First-principles data

ScInGaAlO6 (space group R3) by DFT (r2SCAN) → volume 10 Å^3/atom
ZrSnSe4 (space group P-1) by vdW-DF-C09 → volume 25 Å^3/atom
Ag9Cu (space group P2/m) by PET-OMat-S (machine-learned potential) → volume 17 Å^3/atom
Li2MgCoN2 (space group R3m) by SOGGA (remark: not the ground state) → volume 9 Å^3/atom